When a sheet of NbSnPtSe2S4 is calculated with PET-MAD-S 1.6 (machine-learned potential), the ΔE_mix vs. isostructural 2D NbSnPtS6 and 2D NbSnPtSe6 is 8.744 meV atom⁻¹.